trigonal InAl2As3 in P3m1, no. 156, cell parameters taken from InAl2Sb3; DFT-PBEsol; B0: 18 GPa
orthorhombic BaPbSn2O6 in Amm2, no. 38, (001)-plane biaxial strain: +1%, cell clamped out of plane; DFT-r2SCAN; lowest zone-centre optic mode frequency (negative when imaginary): -32.56 cm-1
hexagonal PbZnS2 in P-6m2, no. 187; DFT-PBEsol (remark: doubtful: it includes the strain energy of another functional's geometry); formation enthalpy: -0.40 eV atom⁻¹
hexagonal TaNbN2 in P-6, no. 174; PET-MAD-S 1.6 (machine-learned potential); shear modulus (VRH average): 178.0 GPa; Young's modulus E in the Hill approximation: 440.8 GPa; single-crystal elastic constant C11: 493.6 GPa; single-crystal elastic constant C12: 202.1 GPa; single-crystal elastic constant C13: 128.2 GPa; single-crystal elastic constant C33: 623.3 GPa
monoclinic RuCoNi2Si8 in Cm, no. 8, uniaxially strained by +1% along [100]; SevenNet-0 (machine-learned potential); atomic volume: 13.7 Å³/atom
trigonal AuBiPF in P3m1, no. 156; PBE+D3(BJ); D(E) averaged from about 0.2 eV below to about 0.2 eV above EF: 0.509 states/eV per atom; mean Fermi speed: 5.314 10⁵ m/s
trigonal Pb2CGe in P3m1, no. 156; DFT (LDA); B0: 66 GPa
Ba2SrWO6 in R-3; DFT (LDA); theoretical bandgap energy: 2.94 eV